| formula | space group | theory | calculated energy band gap [eV] |
|---|---|---|---|
| CuSiP2 | I-42d | HSE | 0.0 |